ilmenite-type ZnTiO₃, Pb_{Ti} defect, site fraction 1/8 | r2SCAN+rVV10 | theoretical widest gap near the Fermi level 2.895 eV | theoretical gap between filled and empty levels 2.895 eV [experiment: undoped ZnTiO3 (R-3): band gap 3.1 eV]